Computed values

Calculations on GaAl2P2As (space group Imm2) with HSE yield an E_f of -0.6 eV atom⁻¹. Calculations on magnesium cadmium zinc telluride (MgCdZnTe3) (space group P6_3mc, No. 186) with GGA-PBEsol yield an E_f of -0.5 eV atom⁻¹. Calculations on IrBaGeO6 (space group P312, No. 149) with MACE-MPA-0 (machine-learned potential) (remark: not the ground state) yield an E_f of -1.7 eV atom⁻¹. Calculations on intermetallic MoAg2Cu (space group I4/mmm, No. 139) with MACE-MPA-0 (machine-learned potential) yield an E_f of 0.6 eV atom⁻¹. With PET-OMat-S (machine-learned potential), we obtain for Zr6CN5 (space group R32, No. 155) an E_f of -1.2 eV atom⁻¹. With r²SCAN, we obtain for copper gallium aluminum telluride (Cu2GaAlTe4) (space group I-42m, No. 121) an E_f of -0.4 eV atom⁻¹. With MS2, we obtain for cesium palladium telluride (Cs2PdTe2) (space group Immm, No. 71) (remark: doubtful: it includes the strain energy of another functional's geometry) an E_f of -0.9 eV atom⁻¹. With HSE, we obtain for vanadium molybdenum carbide (V4MoC4) (space group I4/m, No. 87) an E_f of -0.6 eV atom⁻¹. With TM, we obtain for MgZrF6 (magnesium fluorozirconate) (space group R-3, No. 148) (remark: doubtful: it relaxed to a cell whose proportions differ from the given one's by over 8%) an E_f of -3.7 eV atom⁻¹. Calculations on BiSbV2O8 (space group P2) with GGA-PBEsol yield an E_f of -1.9 eV atom⁻¹. Calculations on K2AgF3 (space group Immm) with PET-MAD-S 1.6 (machine-learned potential) yield an E_f of -2.3 eV atom⁻¹. Calculations on RuSe2 (space group Pa-3) with PET-OMAD-S (machine-learned potential) yield an E_f of -0.5 eV atom⁻¹. When it is measured, the formation enthalpy is -38.6 kcal/mol (298 K). With PET-OMAD-S (machine-learned potential), we obtain for In5N2PAs2 (space group R3m) an E_f of 0.1 eV atom⁻¹. With vdW-DF2, we obtain for zinc cadmium telluride (Zn2Cd3Te5) (space group I-4m2, No. 119) an E_f of -0.5 eV atom⁻¹. Calculations on Ga5P3AsSb (space group R3m, No. 160) with GGA-PBEsol yield an E_f of -0.3 eV atom⁻¹. With GAM, we obtain for Ga2SbTe4 (space group I4/m, No. 87) an E_f of -0.1 eV atom⁻¹. With HSE, we obtain for AlGaNAs (space group P222_1, No. 17) (remark: doubtful: it includes the strain energy of another functional's geometry) an E_f of -0.4 eV atom⁻¹. Calculations on BaPtF6 (barium hexafluoridoplatinate(IV)) (space group R-3m, No. 166) with AM05 yield an E_f of -2.4 eV atom⁻¹. Calculations on VNi2Zn (space group P4/mmm) with r²SCAN yield an E_f of -0.2 eV atom⁻¹. With GGA-PBEsol, we obtain for SnGe3Si8 (space group P3m1) an E_f of 0.1 eV atom⁻¹. Calculations on scandium gallium aluminum nitride (ScGaAl2N4) (space group P-42m, No. 111) with PET-MAD-S 1.6 (machine-learned potential) yield an E_f of -1.4 eV atom⁻¹. Calculations on Sc2Se3 (scandium sesquiselenide) (space group R-3, No. 148) with PET-OMat-S (machine-learned potential) yield an E_f of -1.7 eV atom⁻¹. Calculations on Ge5SSe3Te (space group R3m, No. 160) with GGA-PBEsol yield an E_f of -0.2 eV atom⁻¹. Calculations on IrNaAgKH6 (space group F-43m, No. 216) with r²SCAN yield an E_f of -0.2 eV atom⁻¹. With PET-OMAD-S+D3(BJ) (machine-learned potential), we obtain for Hf3S4Se2 (space group Cm, No. 8) an E_f of -1.6 eV atom⁻¹. Calculations on ZrSnGe2O7 (space group C2, No. 5) with HSE yield an E_f of -2.1 eV atom⁻¹. With r²SCAN, we obtain for SnCdAsSb (space group Cc, No. 9) an E_f of -0.1 eV atom⁻¹. Calculations on intermetallic Rh4NiPtAl6 (space group I4/mmm, No. 139) with TPSS (remark: doubtful: it includes the strain energy of another functional's geometry) yield an E_f of -1.0 eV atom⁻¹. With N12, we obtain for intermetallic Au3ZnGa2 (space group P4/mmm, No. 123) (remark: doubtful: it relaxed to a cell whose proportions differ from the given one's by over 8%) an E_f of -0.2 eV atom⁻¹. Calculations on copper vanadium telluride (CuV2Te4) (space group C2/m, No. 12) with r2SCAN+rVV10 (remark: doubtful: it includes the strain energy of another functional's geometry) yield an E_f of -0.4 eV atom⁻¹. Calculations on ScTaO4 (scandium orthotantalate) (space group C2/c, No. 15) with vdW-DF-cx (remark: doubtful: it includes the strain energy of another functional's geometry) yield an E_f of -3.4 eV atom⁻¹. Calculations on palladium platinum antimonide (PdPtSb2) (space group P-3m1, No. 164) with r²SCAN yield an E_f of -0.4 eV atom⁻¹.